Compound	Case	Functional	Remark	Arrhenius activation energy for desorption of the gaseous product at 250 °C [eV]	log10 of the first-order rate constant for desorption of the gaseous product in s⁻¹ at 250 °C
amorphous SiO2 with 4.1×10¹⁴ OH/cm²	reaction [C2H2N3]* + Ru(EtCp)2 → EtCp* + [C2H2N3]Ru(EtCp) (Ru(EtCp)2 = bis(ethylcyclopentadienyl)ruthenium) at a full inhibitor layer of 1,2,4-triazole (bound by triazole + OH* → C2H2N3* + H2O; 3.4 per nm²), 1.45 nm² supercell, gas pressure 10 Pa	transition-state theory on ωB97M-V//r2SCAN+rVV10	not checked against measurements; one patch of a glass that a learned potential made; the by-product is still bonded; the slab has a lower form; with estimated vibrations	1.23	7.3